NiCo [Pm-3m] was studied in HISS (remark: without LO-TO splitting), where its maximum zone-center phonon frequency (no LO-TO splitting) equals 260 1/cm.